First-principles data

tetragonal HgCdGeSe4 in I-4 by r2SCAN+rVV10 -> effective hole mass mh* along the direction of largest mass 0.72 m_0, VB1–VB2 splitting at the VBM 0.00 eV, closest approach in energy of the next band to the lowest conduction band in the vicinity of the CBM 1.92 eV, smallest energy separation to the next band among states near the valence band maximum 0.00 eV, largest effective mass of either carrier type along any direction 0.72 m_0
alpha-NaHg by r2SCAN meta-GGA -> crystal density 7.45 g/cc, E_compound − E_competing phases -26 meV per atom, D(EF) 0.37 per eV per atom
orthorhombic Dy2ZrS4 in Cmmm by DFT (PBEsol) -> shear modulus of elasticity 46 GPa, Young's modulus of elasticity 116 GPa
LaFe2Ge2 in I4/mmm by r2SCAN+rVV10 -> largest local moment 2.84 μ_B, volume magnetization μ0M 0.70 T, absolute DOS spin polarization at EF 39 %, magnetic energy difference ΔE = E_other − EFM (lowest-energy other order) 15 meV per magnetic atom
NaBiCr2O8 in I-4m2 by r2SCAN, of the electrons alone, at long wavelengths -> index of refraction (n) 2.107, double refraction 0.277
trigonal LiCuMgS2 in P3m1 by r2SCAN meta-GGA -> formation enthalpy -1.14 eV per atom
scheelite-type zirconium germanate by DD-r2SCANH with spin-orbit coupling -> offset of the lowest direct gap above the band gap computed with DD-r²SCANH 0.17 eV
PtCuIn3Sn in R3m by r2SCAN+rVV10 -> hyperbolic bandwidth 0.00 eV, CIELAB chroma C*ab 8, lightness in CIE L*a*b* colour space 82, a* (redness/greenness) -1, b* -8, minimum plasma frequency over polarization directions 6.55 eV
hexagonal NbOsB in P-62m by r2SCAN meta-GGA -> computed band gap 0.00 eV
CaRhIn2 in Cmcm by r2SCAN meta-GGA -> atomic volume 22.2 A^3/atom
delafossite copper aluminum oxide in R-3m, temperature: 300, bands: hse06, carriers: holes, doping: 19 by perturbation theory (r2SCAN) -> clamped-ion permittivity ε∞ used for AMSET transport calculations 5.3
monoclinic TlSbSe2 in Cm by HSE06 hybrid DFT -> computed band gap 0.64 eV; vs experiment: TlSbSe2 (monoclinic, P21): band gap 0.82 eV (single crystal)